compound	symmetry	case	functional	result	experiment
NaCl-type strontium monotelluride	-	(111) biaxial strain, ε = -3.6%	PBEsol	unit cell dimension a 6.525 Å; density 5.163 g/cm^3; ⟨d_NN⟩ 3.262 Å; shortest Te–X distance (X in the first shell) 3.262 Å; longest Te–X distance (X = first-shell neighbor) 3.262 Å; lattice strain perpendicular to the (111) planes 3.311 %	unstrained SrTe (rock salt, Fm-3m): a = 6.65 Å; unstrained SrTe (rock-salt, Fm-3m): density = 4.83 g/cm³
BiSbSeTe2	Cm	-	r2SCAN+D3(BJ)	unit cell dimension a 20.66 Å; unit-cell edge length b 4.256 Å; lattice parameter c 7.365 Å; density 6.879 g/cm^3; ⟨d_NN⟩ 2.921 Å; β (conventional cell) 97.62 degrees	-
Cs2 Pt3 S2 Se2	#42	under uniaxial strain of +1.5% in the [100] direction	PBEsol	unit cell dimension a 6.606 Å; unit-cell edge length b 11.01 Å; lattice parameter c 13.65 Å; density 7.177 g/cm^3; ⟨d_NN⟩ 2.668 Å; shortest Pt–X distance (X in the first shell) 2.342 Å	-
F1 Li2	#164	under uniaxial strain of -0.8% in the [11-20] direction	PBEsol	unit cell dimension a 2.853 Å; lattice parameter c 5.020 Å; density 1.552 g/cm^3; ⟨d_NN⟩ 2.010 Å; shortest Li–X distance (X in the first shell) 2.010 Å; longest Li–X distance (X = first-shell neighbor) 2.024 Å	-
Ir1 Nb1 Pt1 Ta5	#25	-	r2SCAN	unit cell dimension a 5.166 Å; unit-cell edge length b 5.166 Å; lattice parameter c 5.137 Å; density 16.78 g/cm^3; ⟨d_NN⟩ 2.642 Å; shortest Ta–X distance (X in the first shell) 2.556 Å	-
C1 Sn1 Ti1 V1	#156	at 12 GPa	PBE	unit cell dimension a 3.090 Å; lattice parameter c 15.22 Å; density 6.060 g/cm^3; ⟨d_NN⟩ 2.186 Å; mean radius of the first coordination shell around the titanium site 2.622 Å	-
MgCdZn2O4	P3m1	-	r2SCAN	unit cell dimension a 3.314 Å; lattice parameter c 21.72 Å; density 5.329 g/cm^3; ⟨d_NN⟩ 2.003 Å; shortest Cd–X distance (X in the first shell) 2.149 Å; longest Cd–X distance (X = first-shell neighbor) 2.225 Å	-
Ag5 Ca3 Mn1	#148	-	PBE	unit cell dimension a 8.620 Å; lattice parameter c 19.29 Å	-
pyrite-type cobalt diselenide	-	under uniaxial strain of -1% in the [111] direction	PBEsol	unit cell dimension a 5.727 Å; density 7.668 g/cm^3; ⟨d_NN⟩ 2.362 Å; shortest Se–X distance (X in the first shell) 2.358 Å; longest Se–X distance (X = first-shell neighbor) 2.567 Å; average transverse strain 0.283 %	unstrained CoSe2 (Pa-3): density = 7.1618 g/cm³ (300 K); unstrained CoSe2 (cP12, Pa-3): a = 5.86 Å
Mo3WS8	Imm2	+1.5% uniaxial strain along [100]	PBE+D3(BJ)	unit cell dimension a 3.197 Å; unit-cell edge length b 24.12 Å; lattice parameter c 5.437 Å; density 5.768 g/cm^3; ⟨d_NN⟩ 2.397 Å; shortest W–X distance (X in the first shell) 2.395 Å	-
Ni4GeSi	Pmmn	+0.8% uniaxial strain along [010]	PBE	unit cell dimension a 3.961 Å; unit-cell edge length b 5.083 Å; lattice parameter c 6.881 Å; density 8.042 g/cm^3; ⟨d_NN⟩ 2.362 Å; shortest Ni–X distance (X in the first shell) 2.261 Å	-
ordered InP0.25As0.75	#160	-	PBEsol	unit cell dimension a 4.271 Å; lattice parameter c 41.81 Å; density 5.392 g/cm^3; ⟨d_NN⟩ 2.602 Å; shortest In–X distance (X in the first shell) 2.552 Å; longest In–X distance (X = first-shell neighbor) 2.638 Å	-
Ag2Ga	P-62m	+1% biaxial strain in the (0001) plane	PBE	unit cell dimension a 7.883 Å; lattice parameter c 2.926 Å; density 9.030 g/cm^3; ⟨d_NN⟩ 2.785 Å; shortest Ga–X distance (X in the first shell) 2.743 Å; longest Ga–X distance (X = first-shell neighbor) 2.926 Å	-
Hg2 Te3 Zn1	#5	(100) biaxial strain, ε = +1%	PBEsol	unit cell dimension a 7.379 Å; unit-cell edge length b 4.617 Å; lattice parameter c 10.14 Å; density 8.175 g/cm^3; ⟨d_NN⟩ 2.682 Å; shortest Te–X distance (X in the first shell) 2.641 Å	-
Al1 In2 Sb3	#156	under uniaxial strain of +1% in the [11-20] direction	LDA	unit cell dimension a 4.468 Å; lattice parameter c 10.89 Å; density 5.448 g/cm^3; ⟨d_NN⟩ 2.706 Å; shortest In–X distance (X in the first shell) 2.758 Å; longest In–X distance (X = first-shell neighbor) 2.787 Å	-
Pt1 S2 Se2 Ta1	#164	-	PBE+D3(BJ)	unit cell dimension a 3.511 Å; lattice parameter c 11.05 Å; density 8.421 g/cm^3; ⟨d_NN⟩ 2.493 Å; shortest Pt–X distance (X in the first shell) 2.380 Å; longest Pt–X distance (X = first-shell neighbor) 2.380 Å	-
zircon-type thulium orthovanadate	-	under uniaxial strain of -2% in the [110] direction	PBE	unit cell dimension a 7.135 Å; lattice parameter c 6.299 Å; density 5.884 g/cm^3; ⟨d_NN⟩ 1.817 Å; shortest O–X distance (X in the first shell) 1.722 Å; longest O–X distance (X = first-shell neighbor) 1.722 Å	unstrained TmVO4 (tetragonal, I41/amd): a = 7.014, c = 6.223 Å
α-zirconium	-	-	PBE	unit cell dimension a 3.233 Å; lattice parameter c 5.172 Å; density 6.471 g/cm^3; ⟨d_NN⟩ 3.189 Å; shortest Zr–X distance (X in the first shell) 3.189 Å; longest Zr–X distance (X = first-shell neighbor) 3.233 Å	a = 3.23, c = 5.15 Å (hcp, polycrystal, 97.6% purity, textured), density = 6.506 g/cm³ (hexagonal, 293 K)
Ca1 Ga5	#216	-	PBE	unit cell dimension a 7.908 Å; density 5.221 g/cm^3; ⟨d_NN⟩ 2.947 Å	-
Al2 Ni1 Rh1	#123	at 4.5 GPa	PBE	unit cell dimension a 2.937 Å; lattice parameter c 5.817 Å; density 7.132 g/cm^3; ⟨d_NN⟩ 2.518 Å; shortest Ni–X distance (X in the first shell) 2.499 Å; longest Ni–X distance (X = first-shell neighbor) 2.499 Å	-
MnFePtNi	Pmmm	-	PBEsol	unit cell dimension a 3.639 Å; unit-cell edge length b 3.661 Å; lattice parameter c 3.680 Å; density 12.35 g/cm^3; ⟨d_NN⟩ 2.581 Å; shortest Pt–X distance (X in the first shell) 2.581 Å	-
Mo1 Nb1 S8 Ti2	#12	(100) biaxial strain, ε = +1%	PBEsol	unit cell dimension a 11.40 Å; unit-cell edge length b 6.942 Å; lattice parameter c 6.694 Å; density 4.102 g/cm^3; ⟨d_NN⟩ 2.411 Å; shortest Nb–X distance (X in the first shell) 2.441 Å	-
ordered In0.5Al0.5N	#156	under uniaxial strain of +2.25% in the [1-100] direction	PBEsol	unit cell dimension a 3.354 Å; lattice parameter c 5.417 Å; density 5.424 g/cm^3; ⟨d_NN⟩ 1.955 Å; shortest Al–X distance (X in the first shell) 1.870 Å; longest Al–X distance (X = first-shell neighbor) 2.012 Å	-
As3 I3 P2 Ti2	#8	under uniaxial strain of +1.5% in the [010] direction	PBE+D3(BJ)	unit cell dimension a 6.889 Å; unit-cell edge length b 11.27 Å; lattice parameter c 6.549 Å; density 5.192 g/cm^3; ⟨d_NN⟩ 2.445 Å; shortest As–X distance (X in the first shell) 2.245 Å	-